Calculated properties

compound; system; functional; remark; net areal density of Ir atoms added per cycle at 100 °C [atoms/nm²]; net areal density of Ir atoms added per cycle at 200 °C [atoms/nm²]; net areal density of Ir atoms added per cycle at 300 °C [atoms/nm²]
thermal ALD of Ir on Ir(111) from IrCp(CO)2, then O2, then CH3OH; doses: 10 Pa for 2 s then 100 Pa for 10 s then 100 Pa for 10 s, with 5 s purges; a mean-field microkinetic model on optB88-vdW//rev-vdW-DF2 (worse than guessing on published processes); "this model missed its lab check; the precursor already loosens a ligand as it lands; the model has no sink for the precursor's carbon, so any that stays limits growth; no growth of Ir, with solid C favoured; that may be false, as this functional puts deposition too far uphill"; 0.00; 0.00; -0.013